{"compound": "reaction NiCp(NO)* → Ni(NO)* + (Cp)* on Al/Ni-terminated NiAl(110) precovered with 10.7 H per nm²", "system": "in-plane cell area 0.94 nm²", "method": "harmonic transition-state theory on r2SCAN+rVV10//rev-vdW-DF2", "remark": "the same calculation in rev-vdW-DF2 missed its lab check on clean surfaces' barriers; the barrier may be too high, as the path starts above the reactants' lowest state; the saddle has no imaginary mode on a rigid slab; the layer rearranges into a higher form than its reference, and a lower one may exist; may be too fast, as any rise to the separated fragments isn't counted", "log10 of the reactive sticking coefficient at 300 °C, neglecting site blocking by the layer": -17.9}
{"compound": "cubic Y2O3", "space_group": "Ia-3", "system": "Hf_Y-Zr_Y pair, charge +1, spin 1/2, on the Y site with 6 O at a mean 2.28 Å and the Y site with 6 O at a mean 2.28 Å, about C1 symmetry, nucleus: Zr with 6 O at 2.11 to 2.26 Å, part of the defect and with the most spin", "method": "DD-PBE0 on HSE06 geometries", "N↑ − N↓ in the atom's Voronoi cell [electrons]": 0.302}
{"compound": "elementary step SiICH3* + * → SiCH3* + I* on Mo5Si3(110) with Si termination", "method": "RPBE//rev-vdW-DF2", "remark": "not checked against measurements", "surface reaction energy ΔE, each adsorbate in its own cell [eV]": -0.58}
{"compound": "clean (10-10) surface of GaN", "system": "Si atom (bonded to 4 F, and to N of the surface) of intact adsorbed SiF4, areal coverage of 1.01 per square nanometer", "method": "PBEsol ΔSCF on r2SCAN+rVV10 geometries", "remark": "its lab check passed, but had no case like this; partly dissociated, with a bond stretched by over 18%", "Si 2p3/2 BE (vs. E_vac of the adsorbate-free surface, one-point calibration to experiment) [eV]": 108.37}
{"compound": "hydroxyl-covered monoclinic HfO2(-111) with OH densities of 2.3 nm⁻² (terminal) and 2.3 nm⁻² (bridging)", "system": "Si atom (in SiH3; bonded to 3 H, and to 2 O of the surface) of the adsorbed product of the step O-H* + SiH3(NSi2H6) → O-SiH3* + disilazane, areal coverage of 0.76 per square nanometer", "method": "HSE06 ΔSCF on r2SCAN+rVV10 geometries", "remark": "its lab check passed, but had no case like this; the product may have lower forms", "Si 2p3/2 BE (vs. E_vac of the adsorbate-free surface, one-point calibration to experiment) [eV]": 106.31}
{"compound": "amorphous phase of In-Ga-Zn-O with 3:1:1 cation stoichiometry", "system": "In atom (bonded to 6 O; 3.90 Å from the defect) at interstitial H (charge -1; as a hydroxyl; nearest metals Ga at 2.4 Å, Zn at 2.5 Å, In at 2.6 Å, In at 2.8 Å and In at 2.9 Å)", "method": "r²SCAN", "remark": "not checked against measurements; a learned potential made the glass; it may ionize in a larger cell; metals trap two of the electrons, and in HSE06 such forms are almost never as stable as charge +1; includes a lasting rearrangement of the glass; without the cell's charged background, about 0.2 eV higher per unit of positive charge; with the core hole its sign may differ", "initial-state indium 1s core-electron binding energy minus its mean value in the film without defects [eV]": 0.03, "initial-state ΔBE(In 1s) vs. the same atom without the defect [eV]": -0.04}
{"compound": "zincblende CdTe", "space_group": "F-43m", "system": "Ag_Cd-H_i pair, charge 0, C3v symmetry, local vibrational mode: the highest of 2, mainly a stretch of Te-H", "method": "PBEsol at r2SCAN's lattice", "vibrational wavenumber in the harmonic approximation using a cell with 64 sites and a single k point [cm^-1]": 1629}
{"compound": "a 4-atom Sb cluster on monolayer 1T-SnS2", "system": "unreacted with the surface", "method": "r2SCAN+rVV10", "remark": "this method missed its lab check; the flat form isn't level", "relative energy of the upright or heaped isomer with respect to the flat-lying isomer [eV]": -1.60}